Within r²SCAN, a (11-1)-oriented LiMgScNb6O11 surface in P2_1/m is found to have a surface energy of 1.54 J/m2.

Within r²SCAN, Ag4Mg8Al3CrTe16 in P-4m2 is found to have a volume of 32.3 Å³/atom.